Within r2SCAN+U, PaFe2LaO8 (space group I-4m2, no. 119) is found to have an effective hole mass parallel to the ab plane of 1.1 m_0 and an effective hole mass along the crystallographic c axis of 4.7 m_0. Al2Ba3Te6 (space group C2/c, no. 15) was studied in r2SCAN+rVV10, where its hole mass 4° off the ab-plane normal equals 0.49 m_0, its b-axis hole mass m_h,b equals 1.4 m_0 and its effective hole mass along a direction 4° from the a axis equals 1.9 m_0. AuCuRb2S2 (space group C2/m, no. 12) was studied in r2SCAN+rVV10, where its effective hole mass along the crystallographic c axis equals 0.17 m_0, its b-axis hole mass m_h,b equals 12 m_0 and its hole effective mass along the a axis equals 32 m_0. Within r2SCAN+rVV10, Bi3SbS6 (space group P21/m) is found to have a b-axis hole mass m_h,b of 0.78 m_0, a hole effective mass along the a axis of 1.8 m_0 and an out-of-plane hole effective mass (⊥ ab) of 6.7 m_0. Ho3InS6 (space group Pnnm) was studied in DFT-r2SCAN, where its b-axis hole mass m_h,b equals 1.1 m_0, its effective hole mass along the crystallographic c axis equals 1.2 m_0 and its hole effective mass along the a axis equals 1.5 m_0. C14H18O6 (space group P-1, no. 2) was studied in r2SCAN+rVV10, where its hole effective mass along the a axis equals 3.5 m_0. Within DFT-r2SCAN, PtBa6O5 (space group C2/m, no. 12) is found to have an effective mass of holes in a direction inclined at 3° to [10−1] of 0.41 m_0, an effective mass of holes in a direction inclined at 2° to [101] of 3.5 m_0 and a b-axis hole mass m_h,b of 6.2 m_0. PbSe (space group I4/mmm, no. 139) was studied in r2SCAN+rVV10, where its effective hole mass parallel to the ab plane equals 0.19 m_0 and its effective hole mass along the crystallographic c axis equals 0.61 m_0. Experiment gives PbSe (Fm-3m) a hole mass of 0.34 m_e (weighted average) and a hole mass of 0.34 m_e (300 K). C7H9ClN4O4S (space group P-1, no. 2) was studied in r2SCAN+rVV10, where its m_h* (16° from b) equals 14 m_0, its effective mass of holes in a direction inclined at 19° to [10−1] equals 16 m_0 and its effective mass of holes in a direction inclined at 13° to [101] equals 44 m_0. Within DFT-r2SCAN, Ta2SnSrO7 (space group I-4m2, no. 119) is found to have an effective hole mass parallel to the ab plane of 0.77 m_0. Within DFT-r2SCAN, Rb2Li14Sn3O14 (space group Immm) is found to have a b-axis hole mass m_h,b of 3.9 m_0, a hole effective mass along the a axis of 7.9 m_0 and an effective hole mass along the crystallographic c axis of 8.1 m_0. Within r2SCAN+rVV10, ordered Cs0.8Rb0.2H (space group R-3m, no. 166) is found to have an effective hole mass parallel to the ab plane of 0.86 m_0 and an effective hole mass along the crystallographic c axis of 0.90 m_0. Within DFT-r2SCAN, Mg2GeO4 (space group Pnma) is found to have a hole effective mass along the a axis of 1.6 m_0, a b-axis hole mass m_h,b of 2.5 m_0 and an effective hole mass along the crystallographic c axis of 5.5 m_0. Within DFT-r2SCAN, BaTeF6 (space group P21/c) is found to have a hole mass 3° off the c-axis of 1.6 m_0, an effective mass of holes at 3° to the bc-plane normal of 4.5 m_0 and a b-axis hole mass m_h,b of 15 m_0. Within r2SCAN+rVV10, ZnK4P2S8 (space group P-1, no. 2) is found to have an effective mass of holes in a direction inclined at 12° to [110] of 3.2 m_0, an effective mass of holes in a direction inclined at 14° to [1−10] of 4.9 m_0 and a hole mass 5° off the ab-plane normal of 22 m_0. NiP3O9 (space group P-1, no. 2) was studied in r2SCAN+U, where its effective mass of holes in a direction inclined at 18° to [111] equals 11 m_0 and its effective mass of holes in a direction inclined at 22° to [1−1−1] equals 34 m_0.